Computed values

AlN₄Cl₃ (C2/c)
functional: r²SCAN+D4
E_f: -0.9 eV atom⁻¹

NaSrCo₂F₇ (Imma)
functional: DFT (r2SCAN)
theoretical E_g^dir: 1.61 eV

W₃Si₆C₆N₁₄ (P6̄2m)
functional: r²SCAN+rVV10
volume per atom: 10 Å3/atom

LiBC2O6 (C2)
functional: r²SCAN+D4
E_f: -1.8 eV atom⁻¹

RbPbSb (P6₃mc)
functional: r²SCAN+rVV10
volume per atom: 40 Å3/atom

Ba2CoSbO6 (C2/m)
functional: r²SCAN+U
E_f: -2.3 eV atom⁻¹

BaHfSe3 (Cmcm)
functional: r²SCAN+rVV10
remark: the crystal is unstable
reaction energy for release of solid selenium: 1.87 eV per Se atom

Sc₃Pt₃AlSi₂ (P6̄2m), compare: mixture
functional: DFT (PBE)
DFT-PBE atomic volume: 16.71 Å3/atom
formation energy (DFT-PBE): -1.160 eV atom⁻¹

LiNiF₄ (I4₁md)
functional: r²SCAN+U
E_f: -2.3 eV atom⁻¹

LiCaN (Pnma)
functional: hybrid DFT (HSE06)
theoretical bandgap: 2.4 eV

BaSO4 (Pnma)
functional: DD-RSH-CAM with spin-orbit coupling
theoretical bandgap: 10.7 eV

PtAuSe3 (C2/m)
functional: r²SCAN+rVV10
theoretical bandgap: 0.3 eV